Calculated properties

Task: estimate the r²SCAN + transition-state theory with r²SCAN vibrations result for the Mo vacancy in C11b-MoSi2(112) (Si termination) (top atoms rearranged into the most stable geometry found in the bulk-terminated surface cell) (remark: this method missed its lab check on pure metals' adatoms; its lowest form is Si vacancy plus Mo vacancy plus Si adatom; a lower path may exist; a lower form of the defect may exist; may depend on the cell's size; may not be converged with the cell's size; uses lower magnetic states in which it wasn't relaxed; this form of the face wouldn't be stable in equilibrium; an unusually large prefactor, for which the harmonic approximation is untested).
Answer: log10 of the defect's own diffusion coefficient in cm²/s at 300 °C (along [11-1]) -38.2, log10 of the surface mass-transport diffusivity δD in cm³/s at 100 °C (along [11-1], stoichiometric crystal) -85.0, log10 of the surface mass-transport diffusivity δD in cm³/s at 300 °C (along [11-1], stoichiometric crystal) -57.4 and log10 of the surface mass-transport diffusivity δD in cm³/s at 400 °C (along [11-1], stoichiometric crystal) -49.7

Task: estimate the r²SCAN + transition-state theory with r²SCAN vibrations result for complex of one Si atom on an W site and one W vacancy in tungsten disilicide (WSi2) (space group No. 139) (remark: this method missed its lab check on diffusion in compounds; a lower path may exist).
Answer: log10 of the defect's own diffusion coefficient in cm²/s at 300 °C (along c) -60.5